First-principles data

We ran r²SCAN molecular dynamics on the recoil ejection of Au from the surface of bare Au(111) (kick along the outward normal to the Au atom, which has 9 Au-Au bonds to the surface and is outermost, 0.87 nm² cell at 0 K, one trajectory after a recoil of 4.587 eV) and found that its kinetic energy of the Au along the normal (at 252.41 fs) is 0.52 eV and its kinetic energy of the Au along the normal (at 330.41 fs) is 0.33 eV.